First-principles data

Compound; Symmetry; Functional; Modulus of rigidity (Hill average) [GPa]; E_VRH [GPa]; ν_VRH
Zr2S3Se; Pm; vdW-DF3-opt1; 25.29; 61.65; 0.219